Computed values

rutile GeO2, Hg substituting for Ge, charge 0, spin 1, about D2h symmetry, nucleus: Ge with 6 O at 1.87 to 1.89 Å, 3.47 Å from the atom with the most spin, mean of 4 alike by PBEsol on HSE06 geometries -> ⁷³Ge quadrupolar coupling constant 12.4 MHz, net spin within the atom's Voronoi cell 0.001 electrons